Calculated properties

Ni4PtCoFe6 (Amm2, #38) by EAM (force field) -> Hill-averaged shear modulus G_H 47.67 GPa, modulus of elasticity (Hill average) 129.1 GPa, ν_VRH 0.353, speed of sound (longitudinal, polycrystalline) 4.601 km s⁻¹, S-wave velocity of the polycrystalline material 2.191 km s⁻¹, Debye temperature Θ_D from the average sound velocity 325.2 K